Simulation summary

Co6Ga2Al (space group C2/m, #12) | DFT-HSE06 (remark: doubtful: it includes the strain energy of another functional's geometry) | formation energy -0.25 eV per atom
MnOs6Ga (space group P-6m2, #187), using the MnNi6Ga cell parameters | HISS | density of states within about 0.2 eV of the Fermi level 0.620 states/eV per atom
LiHfCoGe (space group F-43m) | DFT-PBEsol | computed band gap 1.28 eV
TaGe2 (space group P6222) | MS1 | density of states within about 0.2 eV of the Fermi level 0.374 states/eV per atom